First-principles data

Compound; Symmetry; System; Theory; Remark; Result; experiment
3R-AlCuO2; -; C_O center; r²SCAN with HSE06 band edges; -; "number of unpaired electrons (q = 0) 2; number of unpaired electrons (q = -1) 1; number of unpaired electrons (q = -2) 0.00"; -
B82-AlZr2; -; dilute Fe impurity; r2SCAN; it replaces Al; "enthalpy of solution at saturation 0.87 eV; solute relaxation volume -2.8 Å³ per solute atom; μ_solute 2.8 μB"; -
Hg3Er; P6_3/mmc; (0001) facet, terminated by Hg3Er over Hg3Er; r2SCAN; -; γ_surf 0.7 J/m^2; -
ZnLa2BaO5; I4/mcm; Li_Zn center; DD-RSH-CAM; -; "(1+/1-) transition level above the valence band 1.59 eV; (1+/1-) transition level below the conduction band 4.19 eV"; -
Sn2CdMgAs4; I-4; (001) facet, terminated by half a plane of As over CdSn, from the bulk band edges; HSE06; -; electron affinity (EA) 4.5 eV; -
Al2Cu2Se3S; C2; Mg_Cu center, in the growth that favours it most; r²SCAN with HSE06 band edges; -; defect formation energy with EF halfway between the VBM and CBM 0.79 eV; -
MoSeS; P-3m1; Re on Mo's site, in the growth that favours it most; r²SCAN+rVV10 with HSE06 band edges; -; defect formation energy with EF halfway between the VBM and CBM 0.76 eV; -
C-type Y2O3; -; Zr_Y–V_Y; HSE06; -; "metastable (0/1-) acceptor level above the valence band 1.41 eV; metastable (0/1-) acceptor level below the conduction band 4.25 eV; metastable (1-/2-) double acceptor level above the valence band 1.38 eV; metastable (1-/2-) double acceptor level below the conduction band 4.28 eV"; -
IrF4; Fdd2; (010) facet, terminated by half a plane of F over half a plane of F and Ir; r2SCAN; -; site-projected magnetic moment of the outermost Ir atoms 0.66 μB; -
beta-Ga2O3; -; Mg_Ga–Mg_Ga; HSE06; -; "(1+/0) donor level above the valence band 0.47 eV; (1+/0) donor level below the conduction band 3.71 eV; (0/1-) acceptor level above the valence band 0.89 eV; (0/1-) acceptor level below the conduction band 3.30 eV; (1-/2-) double acceptor level above the valence band 1.14 eV; (1-/2-) double acceptor level below the conduction band 3.05 eV"; -
14H-SiC; -; (10-10) facet, terminated by SiC (out of Si5C5) over Si3C3 (out of Si5C5) and Si4C4; r2SCAN; -; work function 4.8 eV; SiC (phase not stated): work function 3.5 eV (effective Richardson value, thermionic emission)
Ca4Ir0.25Pd0.75O6; R-3c; random alloy; r2SCAN; -; E_form -2.6 eV/atom; -
LuDyO3; Ia-3; statistically disordered mixed crystal; HSE06; 4f levels left out; computed bandgap energy 5.4 eV; -
HgBaSe2; Pmc2_1; Hg_Ba center, site 2a at 0 0.39 0.32; r²SCAN+rVV10 with HSE06 band edges; -; "number of unpaired electrons (q = +2) 0.00; number of unpaired electrons (q = 0) 0.00; number of unpaired electrons (q = -1) 1; number of unpaired electrons (q = -2) 0.00"; -
PuCs2As2O6; C2/m; -; r²SCAN+rVV10; -; "formation energy relative to the convex hull 84 meV/atom; cohesive energy of the solid 4.71 eV/atom; density 5.57 g/cm3; formation energy E_f calculated with spin–orbit coupling (SOC) -2.132 eV/atom"; -
Mn3GeC; I4/mcm; neutral V_Mn center, site 4a at 0 0 0.25, Mn-rich; r2SCAN; -; E_form 1.6 eV; -
Nb2PS10; P2_12_12; (010) facet, terminated by S over 4 S; r²SCAN+rVV10; -; direction-averaged surface stress (tensile positive) 0.2 N/m; -
PbSb2O6-type CaSb2O6; -; Ca_Sb center; HSE06; -; "(2-/3-) triple acceptor level above the valence band 2.82 eV; (2-/3-) triple acceptor level below the conduction band 1.96 eV"; -
tetragonal WMgSr2O6; -; Nd_Sr center; r²SCAN with HSE06 band edges; "further charges may be stable; 4f levels left out"; "(1+/0) donor level above the valence band 3.70 eV; (1+/0) donor level below the conduction band 0.76 eV"; -
BaN3Cl; P2_1/m; (001) facet, terminated by N over 2 N; r2SCAN; -; surface relaxation Δz of the outer N atoms (relative to the slab center, outward positive) -0.08 Å; -
InAsS3; Pnma; As_In center; r²SCAN+rVV10 with HSE06 band edges; further charges may be stable; FWHM at 300 K of the luminescence from electron capture by a centre of charge +1 0.34 eV; -
diamond cubic Si; Fd-3m; Ga on Si's site next to interstitial Ni; HSE06; -; "binding energy Eb (EF at the VBM, positive = bound) 0.68 eV; binding energy Eb (EF at midgap, positive = bound) 0.11 eV; binding energy Eb (EF at the CBM, positive = bound) 0.05 eV; binding energy Eb (neutral defects, positive = bound) 0.68 eV"; -
cubic BaF2; Fm-3m; interstitial F; r²SCAN with HSE06 band edges; further charges may be stable; FWHM at 300 K of the luminescence from electron capture by a centre of charge 0 0.64 eV; -
CaSn2O5; P-1; (001) surface, ending in half a plane of Sn over O, from the bulk band edges; HSE06; -; ionization potential (IP) 8.1 eV; -